Simulation summary

1. Mg2SnS3O (space group Cm, monoclinic): PET-OMAD-S (machine-learned potential) (remark: without LO-TO splitting) highest Γ-point phonon frequency 553 1/cm
2. InGa4P5 (space group R3m, rhombohedral): r2SCAN meta-GGA min. optical phonon freq. at Γ (imag. as negative) 49.94 1/cm, mean clamped-ion dielectric constant 9.511, n_avg (long-wavelength limit, mean over directions) 3.084
3. B3PAsSb (space group Imm2, orthorhombic), P = 9 GPa: OFR2 volume per atom 13.5 A^3/atom
4. TiNb2RuN4 (space group Pmm2, orthorhombic): HSE06 hybrid DFT average DOS within approximately ±0.2 eV of the Fermi level 0.169 states/eV per atom
5. SrCa3Rh (space group Pm-3m, cubic): DFT (PBEsol) room-temperature resistivity 16.1 micro-ohm cm
6. IrAsTe (space group Pmn21, orthorhombic), (100) plane strained biaxially by +2%, remaining dimensions unchanged: DFT (PBEsol) (remark: without LO-TO splitting) highest Γ-point phonon frequency 250 1/cm
7. TiMoRuPt (space group Pmmm): r2SCAN meta-GGA volume per atom 14.9 A^3/atom
8. chalcopyrite ZnSiN2: PBEsol+U electron band mass 0.37 m₀